Simulation summary

[HSE06] B4 ZnO, substitutional Ag impurity at the Zn site neighboring a substitutional F impurity at the O site, charge +1, spin 1/2, about Cs symmetry, nucleus: Zn with 4 O at 1.95 to 1.99 Å, 3.06 Å from the atom with the most spin, mean of 2 alike (remark: the isotropic part lacks core polarization): ⁶⁷Zn Fermi contact parameter a = -6.02 MHz, ⁶⁷Zn anisotropic hyperfine constant b (A∥ = a + 2b) = 0.83 MHz